hybrid DFT (HSE06) run on hexagonal GaN, As-Ca pair (As_N–Ca_Ga), lowest formation energy configuration for each q (remark: a charge isn't stable at this strain; not checked against measurements) finished: transition level above the valence band top at +2% biaxial strain in the (001) plane (+2/+1) = 0.416 eV